Task: estimate the PET-OMat-S (machine-learned potential) result for Sc2Ti2ReAl3 in I-4m2 (remark: without LO-TO splitting).
Answer: top zone-centre optical mode 350 cm-1

Task: estimate the PBEsol result for orthorhombic ScGa₂AlN₄ in Pmm2, no. 25 (remark: without LO-TO splitting).
Answer: top zone-centre optical mode 716 cm-1

Q: What does PET-OMat-S (machine-learned potential) give for RhCo6Pd in P-6m2 (remark: without LO-TO splitting)?
A: The top zone-centre optical mode is 257 cm-1.

Q: What does SevenNet-l3i5 (machine-learned potential) give for PdCuGa2 in P4/mmm (remark: without LO-TO splitting)?
A: The top zone-centre optical mode is 194 cm-1.

Q: What does SevenNet-0 (machine-learned potential) give for monoclinic Ca₈Te₃SeCl₈ in C2/m, no. 12 (remark: without LO-TO splitting)?
A: The top zone-centre optical mode is 279 cm-1.

Task: estimate the PBEsol result for tetragonal Ga₂SiSe in I-42d, no. 122 (remark: without LO-TO splitting).
Answer: top zone-centre optical mode 402 cm-1

Q: What does optB88-vdW give for cubic LiVPtCd in F-43m, no. 216 (remark: without LO-TO splitting)?
A: The top zone-centre optical mode is 369 cm-1.

Task: estimate the PBEsol result for Ag2MgC2O6 in R-3 (remark: without LO-TO splitting).
Answer: top zone-centre optical mode 1386 cm-1

Q: What does PET-OMAD-S (machine-learned potential) give for tetragonal Ca₅In₄Al in P4/mmm, no. 123 (remark: without LO-TO splitting)?
A: The top zone-centre optical mode is 213 cm-1.

Task: estimate the PET-OMat-S (machine-learned potential) result for cubic NiSeTe in P2₁3, no. 198 (remark: without LO-TO splitting).
Answer: top zone-centre optical mode 184 cm-1

Task: estimate the PET-MAD-S 1.6 (machine-learned potential) result for orthorhombic GaIn₂B₂P₄N in Imm2, no. 44 (remark: without LO-TO splitting).
Answer: top zone-centre optical mode 802 cm-1

Q: What does SevenNet-0 (machine-learned potential) give for cubic NaRhAs in P2₁3, no. 198 (remark: without LO-TO splitting)?
A: The top zone-centre optical mode is 277 cm-1.

Task: estimate the PET-OMAD-S (machine-learned potential) result for CuAsSe4 in C2/c (remark: doubtful: it relaxed to a cell whose proportions differ from the given one's by over 8%; without LO-TO splitting).
Answer: top zone-centre optical mode 323 cm-1

Q: What does SOGGA give for In4AlAs2Sb3 in Imm2 (remark: without LO-TO splitting)?
A: The top zone-centre optical mode is 312 cm-1.

Task: estimate the PET-OMat-S (machine-learned potential) result for WMoPAs3 in Cm (remark: without LO-TO splitting).
Answer: top zone-centre optical mode 362 cm-1

Q: What does HSE06 give for hexagonal MoAu₇ in P-6m2, no. 187 (remark: without LO-TO splitting)?
A: The top zone-centre optical mode is 178 cm-1.

Task: estimate the PBEsol result for orthorhombic Cr₃Cu in Cmmm, no. 65 (remark: without LO-TO splitting).
Answer: top zone-centre optical mode 337 cm-1

Task: estimate the rVV10 result for rhombohedral PbZnTe₂ in R3m, no. 160 (+1% (0001) biaxial strain) (remark: without LO-TO splitting).
Answer: top zone-centre optical mode 185 cm-1

Q: What does SOGGA give for trigonal SrGaSiH in P3m1, no. 156 (+2.4% (10-10) biaxial strain) (remark: doubtful: the differences between the cells may be largely numerical noise or rounding; without LO-TO splitting)?
A: The top zone-centre optical mode is 1085 cm-1.

Task: estimate the PET-OMat-S+D3(BJ) (machine-learned potential) result for rhombohedral Na₂LiAg₃C₆ in R32, no. 155 (remark: without LO-TO splitting).
Answer: top zone-centre optical mode 1976 cm-1

Q: What does PET-MAD-S 1.6 (machine-learned potential) give for Pb7S5Se2 in C2/m (remark: without LO-TO splitting)?
A: The top zone-centre optical mode is 219 cm-1.

Task: estimate the PBEsol result for trigonal SrCu₂PbSb₂ in P-3m1, no. 164 (remark: without LO-TO splitting).
Answer: top zone-centre optical mode 191 cm-1

Q: What does rVV10 give for tetragonal Ti₄Ta₄TeSe₃ in I4mm, no. 107 (remark: without LO-TO splitting)?
A: The top zone-centre optical mode is 280 cm-1.

Task: estimate the MACE-MPA-0 (machine-learned potential) result for tetragonal Mn₂CoGe in P4/mmm, no. 123 (remark: without LO-TO splitting).
Answer: top zone-centre optical mode 267 cm-1